When He at a vacancy trap on the Ti sublattice of cubic TiN (titanium(III) nitride) in Fm-3m is calculated with RPBE on rescaled r²SCAN geometries (remark: not checked against measurements), the common logarithm of the vacancy content per matrix atom that puts half of the He in He–vacancy complexes at 100 °C is -51.7, the common logarithm of the vacancy content per matrix atom that puts half of the He in He–vacancy complexes at 400 °C is -28.8 and the common logarithm of the vacancy content per matrix atom that puts half of the He in He–vacancy complexes at 800 °C is -18.2.